Simulation summary

Crystal & Symmetry & Method & E$_{form}$ [eV atom⁻¹] \\
\hline
SrBi3 & Pm-3m & PW91 & -0.5 \\